Simulation summary

Q: What does r2SCAN ΔSCF give for an In atom (with a share of the trapped electrons; neighbours O at 2.07, 2.08, 2.11 and 2.19 Å; nearest metal In at 3.15 Å; 3.18 Å from the defect) at interstitial H (charge -1; as a hydroxyl; nearest metals In at 2.4 Å, In at 2.7 Å, In at 2.7 Å, In at 2.8 Å and In at 3.0 Å) in a-In-Ga-O (cation ratio In:Ga = 1:2) (remark: not checked against measurements; a learned potential made the glass; it may ionize in a larger cell; metals trap two of the electrons, and in HSE06 such forms are almost never as stable as charge +1; includes a lasting rearrangement of the glass; without the cell's charged background, about 0.2 eV higher per unit of positive charge)?
A: The core-level In 3d binding-energy shift (relative to its element's mean in the defect-free film) is -0.22 eV.

Task: estimate the LAK ΔSCF on r2SCAN geometries result for the metal atom (of those within 4 Å) whose 1s level changes most at interstitial H (charge +1) in amorphous InGaZnO4 (cooled at 3 K/ps) (remark: not checked against measurements; a learned potential made the glass; without the cell's charged background, about 0.2 eV higher per unit of positive charge; some sites include a lasting rearrangement of the glass).
Answer: core-level In 3d binding-energy shift (relative to its element's mean in the defect-free film, mean over the 7 sites where it's bonded to 5 O) 0.41 eV and core-level In 3d binding-energy shift (relative to its element's mean in the defect-free film, mean over the 8 sites where it's bonded to 6 O) 0.11 eV